Calculated properties

transition-state theory on HSE06-D3(BJ)//r²SCAN+rVV10 gives the reaction Ru(dmbd)(CO)3 → RuC9H10O3(NH2)* (in which the surface's Si-N bond parts, with what it took from the surface in brackets; Ru(dmbd)(CO)3 = tricarbonyl(2,3-dimethylbutadiene)ruthenium) at a full inhibitor layer of acetic acid (bound by AcOH + NH2* → C2H3O2* + NH3; 4.3 per nm²), less one molecule per cell, on amorphous Si3N4 with 4.3 NH2 and 4.3 NH per nm² (1.16 nm² cell, gas at 10 Pa) (remark: not checked against measurements; an unconfirmed saddle; its edge-sharing tetrahedra may be unusually reactive; one patch of a glass that a learned potential made; the slab has a lower form; with estimated vibrations) a Arrhenius activation energy of the reaction from the adsorbed state (250 °C) of 1.67 eV, a log10 of the rate constant of the reaction from the adsorbed state in s⁻¹ (250 °C) of -4.7, a log10 of the reverse rate constant in s⁻¹ (250 °C) of -1.7 and a log10 of the reaction probability per collision (250 °C) of -16.3.